According to DFT (r2SCAN), K2Sn(SO4)2 [R-3m] has a nearest neighbours (S–O) of 1.47 Å, a nearest neighbours (Sn–O) of 2.59 Å and a nearest neighbours (K–O) of 2.66 Å.
At the DFT (r2SCAN) level, Ir2MgTi [Fm-3m] shows a mean Bader charge (Mg) of 1.62 e, a mean Bader charge (Ti) of 1.62 e and a mean Bader charge (Ir) of -1.62 e.